DFT results

formula; space group; functional; density of states within about 0.4 eV of the Fermi level [states/eV per atom]
Ag2S6TeV3; #189; MS2; 0.447
Sn5Cd3O8 (tin cadmium oxide); #99; rVV10; 0.325